monoclinic Ag2 Al1 In1 Se4 (C2) by r²SCANh (remark: doubtful: it includes the strain energy of another functional's geometry) => mixing enthalpy with respect to I-42d AgInSe2 and I-42d AgAlSe2 0.183 meV per atom